Computed values

Q: What does r2SCAN give for the Sc2SnO4 (100) surface in Pnma, #62?
A: The IP is 5.00 eV.

Q: What does r2SCAN+rVV10 give for the (100) surface of CoFeO2(OH)2 in C2/m?
A: The IP is 4.17 eV.